DFT results

formula	system	functional	remark	vertical level above valence band of GaAs (charge 0 to -1) [eV]	relaxation energy after the vertical transition (charge 0 to -1) [eV]	mass-weighted displacement ΔQ between the charge states (0/-1) [amu^½ Å]
H interstitial near the HfO2/GaAs(110) interface	0.2 Å into the GaAs from interface 2, the lower (110) face of GaAs against HfO2, bonded to 1 O at charge +1, bonded to 2 Hf at charge -1	HSE06	one site in one model; one charge is only metastable; its depth differs with its charge; this method missed its lab check; includes rebonding	1.30	1.50	10.0